Computed values

| Compound | Symmetry | System | measured | Theory | Remark | Result |
|---|---|---|---|---|---|---|
| layered hexagonal MgMoN₂ | - | - | - | r²SCAN | - | shear elastic modulus 204 GPa; Young's modulus of elasticity 488 GPa |
| RbICl | I4/mmm, tetragonal | gap: HSE06, wavelength: 589, thickness: 500 | - | r2SCAN+rVV10 with independent particles and HSE06's gap, at 589 nm | - | real part of the refractive index at 589 nm (provided the direct gap exceeds the photon energy) 2.07; birefringence Δn at 589 nm for a photon energy below the direct gap 1.062 |
| LuCoC | P4₂/mmc, tetragonal | - | - | r2SCAN+rVV10 | - | cell volume per atom 14 Å³/atom |
| LaCuCd | P6̄2m, hexagonal | - | - | PBEsol | - | mass density 7.80 g/cc; Fermi-level density of states 0.91 per eV per atom |
| ScB | R3̄m, rhombohedral | - | - | r²SCAN | - | net spin moment 0.0 μB per atom |
| Fe3N | C2221 | - | - | r2SCAN, from the Fermi surface | - | average plasma frequency ωp 2.40 eV |
| Ca3Co(CN)3 | P63/m | - | - | r²SCAN | - | cell volume per atom 15 Å³/atom |
| Sr₃CaH₄Br₄ | P4mm, tetragonal | - | - | HSE06+D3 | - | net spin moment 0.0 μB per atom |
| Hf₆Be₂₃ | Fm3̄m, cubic | - | - | r²SCAN | - | highest Γ-point phonon frequency without LO–TO splitting 654 cm^-1; lowest optical phonon frequency 45 cm^-1; RMS phonon frequency 448 cm^-1 |
| NaLaSn₂Se₄ | Fmm2, orthorhombic | - | - | r²SCAN | - | mass density 5.32 g/cc; formation energy ΔEcp relative to the most competing phases 22 meV atom⁻¹; energy of cohesion 3.92 eV atom⁻¹ |
| KNa₂Cu₃P₂ | R3̄m, rhombohedral | - | - | HSE06 | - | calculated band gap Eg 1.2 eV |
| HfRh₆Si₃P | P6̄m2, hexagonal | - | - | time-dependent LDA | - | main EELS peak energy (TDDFT) 23.6 eV |
| Lu2S2BrCl | Pmm2 | - | - | r2SCAN+D4 | without LO-TO splitting | maximum zone-center phonon frequency (no LO-TO splitting) 328 cm^-1 |
| SrSnSeS | Pmm2 | gap: own, wavelength: 589, thickness: 500 | - | an independent-particle absorption spectrum (r2SCAN, shifted to r2SCAN+rVV10's gap) | - | calculated absorption onset relative to the band gap 0.07 eV; polarization anisotropy of the absorption onset 0.44 eV; linear absorption coefficient at a wavelength of 589 nm 39.36 per μm; theoretical maximum solar cell efficiency for a film 500 nm thick 10.8 %; real refractive index (589 nm) 3.38; optical anisotropy Δn (589 nm) 1.144 |
| gamma-PdCl2 | P21/c | - | - | an independent-particle absorption spectrum (r2SCAN+rVV10, shifted to HSE06's gap) | - | IPA optical dielectric constant 5.39; polarization anisotropy of the absorption onset 0.11 eV; calculated absorption onset relative to the band gap 0.64 eV |
| Ge₃P₂ | Imma, orthorhombic | - | - | r²SCAN | - | net spin moment 0.0 μB per atom |
| DyYO₂Se | P3̄m1, trigonal | temperature: 300, mass of: Y, mass: 45.0 | - | Boltzmann equation in PET-OMat, on a structure that the potential relaxed and DFT didn't, with Y's mass set to 45 | - | average lattice thermal conductivity at 300 K from the Boltzmann transport equation (machine-learned potential, mass of one element changed) 8.76 W/m-K; κL along the highest-κL direction with one element's mass modified (BTE, MLIP, 300 K) 10.81 W/m-K; smallest eigenvalue of κ_lat (MLIP, phonon BTE, T = 300 K, one element's mass altered) 4.66 W/m-K; lattice thermal conductivity anisotropy ratio κ_max/κ_min at 300 K (BTE, machine-learned potential, one element's mass changed) 2.32; MLIP-BTE mean phonon thermal conductivity κph at 300 K with no isotopic disorder and the atomic mass of one element replaced 9.14 W/m-K; mean relative phonon linewidth at 300 K (BTE, machine-learning potential, one element's mass changed) 1.2 % |
| Cu₂SiSe₃ | Cc, monoclinic | - | - | r2SCAN+rVV10 | - | minimum optical phonon frequency at q = 0 52 cm^-1; maximum phonon frequency ω_max at Γ (with NAC) 449 cm^-1 |
| Na₅Li₂P₅O₁₆ | Cc, monoclinic | - | - | r2SCAN, on the structure from r2SCAN+rVV10 | - | optical relative permittivity at the r²SCAN level 2.24 |
| Sc₂Cr₃Si₄ | Pnma, orthorhombic | wavelength: 250, thickness: 10 | - | r2SCAN, from the optical spectrum | - | Drude plasma energy ħω_p 1.15 eV |
| Cs₂AgScCl₆ | Fm3̄m, cubic | - | - | r2SCAN+rVV10 | - | ΔHf -2.2 eV atom⁻¹ |
| antiperovskite La₃AlN | - | - | - | isotropic Eliashberg theory in PBEsol | - | superconducting Tc within the isotropic approximation to Eliashberg theory 0.2 K |
| RaSr₃ | Fm3̄m, cubic | - | - | r²SCAN | - | net spin moment 0.0 μB per atom |
| LiMg₂Pt₂P₂ | P4̄m2, tetragonal | - | - | r2SCAN, for the best-conducting or the mean polarisation | above a zero of ε1 at 1.30 eV that is too damped to count | lowest plasmon energy (best-conducting or mean polarization) 18.61 eV |
| BaCu₂P₄ | Fddd, orthorhombic | - | - | r2SCAN+rVV10 | - | cell volume per atom 19 Å³/atom |
| α-PbF₂ | - | - | refractive index = 1.847 (9-coordinated Pb, at 589 nm, mean over crystal directions if anisotropic) | HSE06, of the electrons alone, at long wavelengths | - | n_max − n_min 0.050; refr. index 1.781 |
| BaIrSb | I4₁md, tetragonal | - | - | r²SCAN | - | net spin moment 0.0 μB per atom |
| Y₃Ir₂Ge₃ | Cmcm, orthorhombic | - | - | r²SCAN | - | mass density 8.96 g/cc; formation energy ΔEcp relative to the most competing phases 0 meV atom⁻¹; energy of cohesion 5.80 eV atom⁻¹; Fermi-level density of states 0.38 per eV per atom |
| ThNI | P4/nmm, tetragonal | - | - | r2SCAN+D4 | - | smallest separation ΔE_min to the next band for near-edge hole states 0.00 eV; mh* along the lightest direction 0.89 mₑ; effective hole mass mh* along the direction of largest mass 9.18 mₑ; vertical energy spacing from the valence band edge to the next band below 0.73 eV; electron effective mass averaged in the layer plane 0.58 mₑ |
| Tl₂HfF₆ | F4̄3m, cubic | - | - | HSE06 | - | calculated band gap Eg 5.1 eV |
| Sr₂CaCd₂ | I4/mmm, tetragonal | wavelength: 633, thickness: 10 | - | PBEsol, from the optical spectrum | - | Drude plasma energy ħω_p 4.04 eV |
| GaAlGeO₅ | Cc, monoclinic | - | - | r²SCAN | - | ΔHf -2.3 eV atom⁻¹ |